Calculated properties

- SiC (P63mc), Te migration by the vacancy mechanism, 4H, on Si's site, paired with a vacancy of Si, charge +1, unpaired electrons: 1: r2SCAN meta-GGA migration energy barrier Em parallel to the (0 0 1) plane 5.63 eV, maximum E_saddle among steps that move the dopant 4.63 eV
- rocksalt NaH, migration of the hydrogen vacancy, q=+1: r2SCAN meta-GGA migration barrier for the shortest hop (3.39 Å) 0.49 eV
- GaP, silicon diffusing interstitially, q=0: CCSD(T) embedded in RPA+ (remark: The region's orbitals weren't clearly set apart from the rest in both structures, so the two regions may not be alike) barrier to long-range migration in 3D 0.94 eV
- CdTe, hydrogen diffusing interstitially, q=+1: RPA+ on HSE06's orbitals (remark: this method missed its lab check) barrier to long-range migration in 3D 0.69 eV